Calculated properties

PtPbBiO6 in P312, trigonal, +2.4% (0001) biaxial strain by PBEsol -> lowest optical phonon frequency at Γ (imaginary shown as negative) 64.19 cm-1
Mg2HgS3 in Cc by r2SCAN -> electron band mass 0.26 m_e
In2Ga3As4Sb in R3m, rhombohedral by r2SCAN (remark: without LO-TO splitting) -> top zone-centre optical mode 253 cm-1
In2Al3As5 in I-4m2, tetragonal, at 1 GPa by PET-MAD-S 1.6 (machine-learned potential) (remark: without LO-TO splitting) -> top zone-centre optical mode 385 cm-1